Calculated properties

r2SCAN+rVV10 run on Pm-3m HoTl(111) on P63/mmc Ru(0001) finished: W_sep = 3.11 J m⁻², shortest film–substrate distance = 2.78 Å, work function of HoTl minus that of Ru = -1.03 eV